DFT results

When BaSn3 (R-3m) is calculated with r²SCAN, the unscreened plasma energy of free electrons is 3.21 eV, the least unscreened plasma energy over polarisations is 2.68 eV, the lowest plasmon is 11.61 eV, the plasmonic quality −ε1/ε2 at 633 nm is 0.25, the sunlight absorbed by an opaque piece is 36 % and the daylight through a 10 nm film is 21 %. When V6Mn2Al (C2/m) is calculated with r²SCAN, the resistivity times mean free path along worst axis is 34.0 ×10⁻¹⁶ Ω m².